Calculated properties

α-cristobalite SiO2 (101) with silanol number αOH = 4.9 nm⁻² (single silanols), Si atom (in Cl2H2NSi; bonded to N and 2 Cl, and to O of the surface) of the adsorbed product of the step O-SiCl3* + NH3 → O-SiCl2(NH2)* + HCl (earlier: SiCl4 binds at O-H and loses Cl as HCl), at a coverage of 0.61/nm² | HSE06 ΔSCF on r2SCAN+rVV10 geometries (remark: not checked against measurements; the product may have lower forms) | Si 2p3/2 binding energy shift relative to Si bonded to 4 Cl in gas-phase SiCl4: -1.24 eV
Ir(111) slab with a p(2×2) array of O adatoms in threefold fcc positions (¼ monolayer), Si atom (bonded to H and 3 Cl, and to O and Ir of the surface) of intact adsorbed SiHCl3, at a coverage of 0.98/nm² | r2SCAN ΔSCF on r2SCAN+rVV10 geometries (remark: not checked against measurements; partly dissociated, with a bond stretched by over 18%; at best metastable, as a reacted form is lower) | ΔBE(Si 2p3/2) vs. Si bonded to H and 3 Cl in SiHCl3(g) (adsorbate-free surface work function added): -2.78 eV | initial-state part of the Si 2p3/2 shift (relative to Si bonded to H and 3 Cl in gaseous SiHCl3, after adding the adsorbate-free surface's work function): 0.11 eV | final-state (screening) part of the Si 2p3/2 shift (relative to Si bonded to H and 3 Cl in gaseous SiHCl3, after adding the adsorbate-free surface's work function): -2.89 eV